DFT results

Crystal	Symmetry	Case	Theory	Remark	Result
IrNi2Ge4	R-3m	-	optB88-vdW	doubtful: it includes the strain energy of another functional's geometry	ΔEf -0.12 eV/atom
Ni5Ge	C2/m	+1% biaxial strain in the (100) plane	PBEsol	-	mean atomic volume 10.9 A^3/atom
Ca4P2BrI	R-3m	-	r²SCAN+rVV10	-	electron band mass 0.45 m_0
Sr3Mg2P4	C2/m	-	vdW-DF	doubtful: it includes the strain energy of another functional's geometry	ΔEf -1.13 eV/atom
HfTi3CN2	P1	-1.6% uniaxial strain along [100]	r²SCAN	-	longest center-to-vertex distance in the C coordination polyhedron 2.220 Å; mean transverse normal strain 0.397 %
PtAuSb2	P-3m1	-	LDA	-	calculated bandgap energy 0.00 eV
Sr2Ag2PSb	P-6m2	+3% biaxial strain in the (10-10) plane	PBEsol	-	c 8.605 Å; density 5.758 g/cm^3; average distance from each atom to its closest neighbor 2.830 Å; smallest first-neighbour distance of strontium 3.256 Å; longest center-to-vertex distance in the Sr coordination polyhedron 3.528 Å; εzz (z normal to the (10-10) plane) -1.834 %
Lu2AsSb	R-3m	-	SevenNet-l3i5 (machine-learned potential)	-	modulus of rigidity (Hill average) 35.19 GPa; isotropic Young's modulus in the Voigt–Reuss–Hill (VRH) scheme 90.78 GPa; c11 112.3 GPa; c12 41.26 GPa; c13 58.43 GPa; c33 108.1 GPa